compound & symmetry & system & theory & calculated maximum gap around the Fermi energy [eV] & calculated E$_{gap}$ (HOMO-LUMO) [eV] \\
\hline
orthorhombic Cd$_2$SSe & Pmm2 & - & M06-SX & 1.746 & 1.746 \\
rhombohedral Zn$_3$Cd$_2$S$_2$Te$_3$ & R3m & V$_\text{S}^{0}$ defect (next to 1 Cd and 3 Zn), 30-atom cell & PBEsol+D3 & 1.061 & 1.061 \\